According to r2SCAN on r2SCAN+rVV10 geometries, a surface Si atom (bonded to 3 Co and 2 Si, and to Cl and Nb of the adsorbate; level with the adsorbate-free surface's top heavy atom; one of 2 alike) beside reacted NbCl5 (split into Cl3Nb (on Co and Si) and 2 × Cl (on Si)) on clean Si-Co-Si trilayer-terminated CoSi₂(111) (surface concentration Γ = 0.91 nm⁻²) (remark: other products may be lower) has a Q_Bader of Si (ground state) of 0.76 e and a final-state Bader charge of Si, including the core-hole charge of -0.13 e.